{"formula": "Li3Mg2PuO6", "sg": "C2/m", "xc": "r2SCAN+U", "electrons per atom (filled shells, Pu 6d)": 1.7, "band centre from the valence band top (filled shells, Pu 6d) [eV]": -3.58, "electrons per atom (filled shells, Pu 5f)": 4.7, "band centre from the valence band top (filled shells, Pu 5f) [eV]": -1.45, "electrons per atom (filled shells, O 2p)": 5.1, "band centre from the valence band top (filled shells, O 2p) [eV]": -2.23}
{"formula": "NdAl2Ge2", "sg": "P-3m1", "xc": "DFT-r2SCAN", "plasma frequency [eV]": 4.64, "rms Fermi velocity [×10⁵ m/s]": 7.75, "resistivity times mean free path [×10⁻¹⁶ Ω m²]": 18.5, "lowest plasma frequency [eV]": 2.05, "highest plasma frequency [eV]": 5.50, "resistivity times mean free path along best axis [×10⁻¹⁶ Ω m²]": 13.4}